DFT results

At the r2SCAN level, FeGa3 (space group P42/mnm) shows a single-axis rms displacement u<sub>rms</sub> (Fe, 0 K) of 0.036 angstrom and a single-axis rms displacement u<sub>rms</sub> (Ga, 0 K) of 0.043 angstrom. According to r2SCAN, GeN<sub>2</sub>Ti<sub>3</sub> (space group No. 194) has an a-axis resistivity at 300 K of 41 micro-ohm cm and a resistivity parallel to c at 300 K of 48 micro-ohm cm. At the HSE06+SOC level, valence-band holes in normal spinel Mg<sub>2</sub>O<sub>4</sub>Sn (space group No. 227) shows a thermopower S with 1e+18 carriers/cm³ at 600 K of 809 μV/K, a thermopower S with 1e+19 carriers/cm³ at 600 K of 611 μV/K, a thermopower S with 1e+20 carriers/cm³ at 600 K of 413 μV/K and a thermopower S with 1e+21 carriers/cm³ at 600 K of 220 μV/K. At the r2SCAN level, F<sub>6</sub>RhRu (space group No. 148) (at 600 kelvin) shows a median free path of the heat carriers of 21 nm, a thermal-conductivity-weighted median phonon group velocity of 3.5 km s⁻¹ and a median heat-carrier lifetime of 5.6 ps.